Calculated properties

Zn3N2 (Ia-3), Ga substituting for Zn, 1 in 24 | HSE06 (remark: doubtful) | ΔE_sub 0.47 eV